compound  symmetry  functional  near-Fermi-level density of states (DOS, window half-width ≈ 0.4 eV) [states/eV per atom]  spin polarization near the Fermi level [%]  largest atomic spin magnetic moment [μB]
GaNiCoSc  #216  r2SCAN  0.337  48.89  1.221